Calculated properties

According to GGA-PBE, the (11-20) surface plane of trigonal In2GaAlN4 in P3m1 (film thickness 6.7 Å) has a mean distance to the nearest neighbour of 1.938 Å, a distance between the film's outermost nuclei of 5.424 Å and a shortest distance between two atoms of 1.813 Å. At the GGA-PBEsol level, orthorhombic WIrO4 in Cmmm shows an elastic Debye temperature of 435.2 K. At the PET-OMat-S (machine-learned potential) level, a sheet of InAlGaSe2S shows an energy of mixing from InGa2Se2S and InAl2Se2S as such sheets of -10.67 meV/atom. At the PBE+D3(BJ) level, monoclinic NbMoS4 in Cm shows a mean spacing of the layers of 5.873 Å.